DFT results

Q: What does HSE06 give for chalcopyrite ZnGeAs2 (elements: As and Ge)?
A: The lowest E_f(As_Ge + Ge_As) is 1.37 eV.